First-principles data

Within r2SCAN molecular dynamics, the recoil ejection of Cl from the surface of Si0.5Ge0.5(100)-(2×1) fully H-terminated on the dimers, with 4.9 Cl per nm² on former H sites (1.22 nm² slab at 0 K, outermost Cl with 1 bond to substrate Ge, launched at 3.997 eV along the outward normal, single run) is found to have a height gained by the chlorine atom after 13.2 fs of 0.58 Å, a height gained by the chlorine atom after 26.4 fs of 1.07 Å, a height gained by the chlorine atom after 41.8 fs of 1.52 Å, a height gained by the chlorine atom after 63.8 fs of 2.02 Å and a height gained by the chlorine atom after 90.2 fs of 2.51 Å.